Simulation summary

According to rev-vdW-DF2, CCHNHC adsorbed on the Ni (111) facet has a d(C_ads–Ni_surf), shortest of 1.86 angstrom, a carbon–carbon bond length in the adsorbate of 1.39 angstrom, an intramolecular C–H bond length of the adsorbed species of 1.09 angstrom, a maximum C–N bond distance in the adsorbate of 1.38 angstrom and an intramolecular N–H bond length of the adsorbed species of 1.02 angstrom.

According to rev-vdW-DF2, CH3CH(CH3)NC(CH3)NC(CH2)CH3 adsorbed on Ni-terminated δ-Ni2Si(100) (axes b < a < c) has a d(C_ads–Ni_surf), shortest of 2.07 angstrom, a d(N_ads–Si_surf), shortest of 1.83 angstrom, a d(N_ads–Ni_surf), shortest of 1.92 angstrom, a largest C-C bond length inside the adsorbate of 1.53 angstrom and a maximum C–N bond distance in the adsorbate of 1.48 angstrom.

According to rev-vdW-DF2, the CH3NCHC(CH2)O–NiSi(010) adsorption system (nickel/silicon surface termination, Miller indices in the b < a < c setting) has a d(C_ads–Ni_surf), shortest of 2.14 angstrom, a d(C_ads–Si_surf), shortest of 1.96 angstrom, a d(O_ads–Si_surf), shortest of 1.73 angstrom, a d(N_ads–Si_surf), shortest of 1.77 angstrom, a largest C-C bond length inside the adsorbate of 1.51 angstrom and an intramolecular C–O bond length of the adsorbed species of 1.40 angstrom.

According to RPBE, HCHO on the bare NiAl(110) surface (non-dissociative adsorption, θ = 1.08 nm⁻²) has a length of the shortest adsorbate-to-surface C-Ni bond of 1.97 angstrom.